Computed values

amorphous SiO₂ with a surface OH density of 4.1 nm⁻², band of the bend of OH bonded to Si (mixed with the antisymmetric N-C stretch of CH3 bonded to N; rock of CH3 bonded to N; the higher in wavenumber of 2 such; 2 modes per cell) at the reacting site before the step O-H* + O-Hf(C5H5)(NMe2)2* → (O)2Hf(C5H5)(NMe2)* + HNMe2 (earlier: HfCp(NMe2)3 binds at O-H and loses NMe2 as HNMe2), 1.5 nm² surface cell by r2SCAN+rVV10 (remark: such values missed their lab check in r2SCAN+rVV10; one small patch, and a learned potential made the glass) -> harmonic vibrational frequency of the band's lowest mode 1117 cm^-1, ν̃_harm of the band's highest-wavenumber component 1149 cm^-1